First-principles data

Crystal; Functional; Remark; Result
F-43m YPtSb (110) covered by F-43m YNiBi (110); r2SCAN+rVV10; -; "work of separation 2.85 J/m²; shortest distance across 2.67 Å; interface dipole -0.240 eV"
Fm-3m CoSi2 (111) covered by Fm-3m YH2 (111); r2SCAN+rVV10; -; "work of separation 2.87 J/m²; shortest distance across 2.95 Å; contact potential -2.38 eV"
P4_12_12 TeO2 (100) covered by Fm-3m BaTe (100); r2SCAN+rVV10; -; "work of separation 0.557 J/m²; shortest distance across 2.62 Å; interface dipole 0.219 eV"
P63mc AlN(10-10) on R-3m B6O(10-11), fit 2; r2SCAN+rVV10; -; "work of separation 2.69 J/m²; shortest distance across 1.59 Å; interface dipole -1.22 eV"
P-3m1 SnS2 (0001) covered by P6_3/mmc GaS (0001); r2SCAN+rVV10; -; "work of separation 0.266 J/m²; shortest distance across 3.72 Å; interface dipole -0.0424 eV"
R-3m CdCl2 (0001) covered by Fm-3m Pt (100); r2SCAN+rVV10; this method failed a lab check: work of separation; work of separation 0.418 J/m²
I-42d CuInSe2 (110) covered by R-3c AlF3 (10-14); r2SCAN+rVV10; -; "work of separation 0.577 J/m²; shortest distance across 2.23 Å; interface dipole 1.38 eV"
Fm-3m Ag(100) on Fm-3m NbN(100); r2SCAN+rVV10; -; "work of separation 1.47 J/m²; shortest distance across 2.43 Å; contact potential 1.17 eV"
Fm-3m LaP (100) covered by Fm-3m MgO (100); r2SCAN+rVV10; -; "work of separation 0.588 J/m²; shortest distance across 2.83 Å; interface dipole -0.684 eV"
P6_3/mmc MoS2 (0001) covered by P6_3/mmc MnTe (0001); r2SCAN+rVV10; -; "work of separation 0.206 J/m²; shortest distance across 3.68 Å; interface dipole -0.211 eV"
Pnnm RuP2 (010) covered by P4_2/n Nb3Si (110); r2SCAN+rVV10; this method failed a lab check: work of separation; work of separation 4.23 J/m²
Pmc2_1 AlGaN2 (010) [wurtzite (10-10)] covered by P6_3/mmc Mg (10-10), lattice match 3; r2SCAN+rVV10; this method failed a lab check: work of separation; work of separation 1.70 J/m²